Computed values

1. intermetallic Sc₄MgTiOs₄ (space group #83): DFT (PBEsol) volume per atom 17 A^3/atom
2. F8 O1 S1 (space group #8): r2SCAN+rVV10 calculated density 2.53 g/cc, formation energy ΔE_cp relative to the most competing phases 34 meV per atom, crystal binding energy relative to isolated atoms 2.67 eV per atom
3. rock-salt InN: AMSET without the carriers' screening of phonons (r2SCAN's bands fitted to HSE06's, with spin-orbit coupling) polar optical phonon (POP) fraction of intrinsic hole scattering at 600 K 86 %, thermoelectric power factor (PF) anisotropy ratio, best/worst axis, with hole doping optimized for the best axis (AMSET, T = 600 K) 1.0, (S²σ)_max for hole doping along the highest-PF axis (AMSET, T = 600 K) 87.7 μW/(cm K²), AMSET electrical conductivity at 600 K for a hole concentration of 10¹⁹ cm⁻³ 27 S/cm, μ_h (p = 10¹⁹ cm⁻³, 600 K, AMSET) 17 cm²/(V s)
4. Na2PbNiO4 (space group Pbcm): r2SCAN+U phonon mean free path at 50% cumulative lattice thermal conductivity at 300 K (BTE, r2SCAN+U) 25.1 nm, r2SCAN+U BTE 4ph share of heat-carrying phonon scattering at T = 300 K 6.4 %
5. ordered GaSiAsTe₀.₅Se₀.₅ (space group #156): hybrid DFT (HSE06) calculated lowest direct bandgap 1.60 eV
6. mercury molybdenum oxide (Hg₂MoO₄) (space group #15), (111̄) slab: DFT (r2SCAN) surface energy per unit area 0.4 J m⁻²
7. niobium vanadium oxide (Nb₆V₃O₁₁) (space group #164): Meep, on r2SCAN+U with the gap of HSE06 wire-grid polarizer extinction ratio at 365 nm 28.2 dB, 365 nm transmittance as a wire-grid polarizer 66 %
8. B1 Na1 O2 (space group #122): hybrid DFT (HSE06) calculated lowest direct bandgap 8.38 eV, calculated density 3.24 g/cc [expt.: B1 Na1 O2 (R-3c): density 2464 kg/m³ (298 K)]
9. SiCO4 (space group I-4): rev-vdW-DF2 magnetic moment per atom 0.0 μB per atom
10. As1 Sb1 Te3 (space group #12): r2SCAN+rVV10 volume per atom 31 A^3/atom
11. TaOCl2 (space group C2/m): the Bethe-Salpeter equation (on r2SCAN's bands) lowest singlet exciton binding energy from the Bethe–Salpeter equation 0.757 eV, energy of the lowest singlet exciton relative to the lowest triplet 321.8 meV, energy difference ΔE between the first non-dark singlet state and the lowest singlet state 0.000 meV
12. cesium potassium palladium carbide (CsKPdC₂) (space group #12): hybrid DFT (HSE06) calculated band gap 2.4 eV